Computed values

## ZnPo (F-43m)
HSE06 results
theoretical band-gap energy: 0.54 eV

## RbPbI3 (Pnma)
r²SCAN+rVV10 results
theoretical band-gap energy: 2.76 eV